r2SCAN+U shifted to the HSE06 gap run on FrCoAlF6 in Imma finished: RI at 589 nm (along a) = 1.51, refractive index at 589 nm for light polarized along b = 1.52, nc(589 nm) = 1.51
r2SCAN shifted to the HSE06 gap run on Na2Ga2O3 in C2/m finished: refractive index at 589 nm for light polarized along b = 1.92, principal refractive index at 589 nm (3° from a) = 1.92, refractive index at 589 nm for light polarized nearly perpendicular to the ab plane = 1.96
r2SCAN shifted to the HSE06 gap run on CsSr2IO6 in R3 finished: ordinary refractive index at 589 nm = 1.78, nc(589 nm) = 1.76
r2SCAN+rVV10 shifted to the HSE06 gap run on RbPbAuS2 in Cmme finished: RI at 589 nm (along a) = 2.88, refractive index at 589 nm for light polarized along b = 2.76, nc(589 nm) = 2.72
r2SCAN shifted to the HSE06 gap run on K2Li2CeO4 in C2/m finished: index of refraction at 589 nm for light polarized 12° from the c-axis = 1.77, refractive index at 589 nm for light polarized along b = 1.87, principal refractive index at 589 nm (10° from a) = 1.88
r2SCAN+rVV10 shifted to the HSE06 gap run on C10H18N2O7Zn in P-1 finished: index of refraction at 589 nm for light polarized 33° from the c-axis = 1.51, principal refractive index at 589 nm (32° from a) = 1.78, 589 nm refractive index along an indicatrix axis inclined at 15° to b = 1.78
r2SCAN+rVV10 shifted to the HSE06 gap run on LaCuSnSe3 in Cmcm finished: RI at 589 nm (along a) = 4.12, refractive index at 589 nm for light polarized along b = 3.91, nc(589 nm) = 3.57
r2SCAN shifted to the HSE06 gap run on CsNp(PO4)2 in P-3 finished: ordinary refractive index at 589 nm = 1.78, nc(589 nm) = 1.80
r2SCAN+U+rVV10 shifted to the HSE06 gap run on HgCrSbCl6 in P312 finished: ordinary refractive index at 589 nm = 2.27, nc(589 nm) = 2.51
r2SCAN+rVV10 shifted to the HSE06 gap run on Na3DyTm2Te6 in C2/m finished: refractive index along c* at a wavelength of 589 nm = 2.70, refractive index at 589 nm for light polarized along b = 3.00, RI at 589 nm (along a) = 3.00
r2SCAN+rVV10 shifted to the HSE06 gap run on K2NaUSe4 in P2/m finished: principal refractive index at 589 nm (50° from a) = 2.27, index of refraction at 589 nm for light polarized 32° from the c-axis = 2.61, refractive index at 589 nm for light polarized along b = 2.71
r2SCAN+U shifted to the HSE06 gap run on Na3Cr4F12 in R-3 finished: ordinary refractive index at 589 nm = 1.90, nc(589 nm) = 1.89
r2SCAN+rVV10 shifted to the HSE06 gap run on Cs2Ag2NpSe4 in C2/m finished: refractive index at 589 nm for light polarized nearly perpendicular to the ab plane = 2.49, refractive index at 589 nm nearly normal to the ac plane = 2.82, principal refractive index at 589 nm (7° from a) = 3.03
r2SCAN shifted to the HSE06 gap run on Na3MnOS3 in Cmc21 finished: RI at 589 nm (along a) = 2.91, refractive index at 589 nm for light polarized along b = 2.86, nc(589 nm) = 2.21
r2SCAN shifted to the HSE06 gap + spin-orbit coupling run on K2PbCl2F2 in I4/mmm finished: ordinary refractive index at 589 nm = 1.70, nc(589 nm) = 1.82
r2SCAN shifted to the HSE06 gap run on CaZnP in C2/m finished: nc(589 nm) = 3.84, refractive index n at 589 nm for polarisation normal to (100) = 4.09, refractive index at 589 nm for light polarized along b = 4.15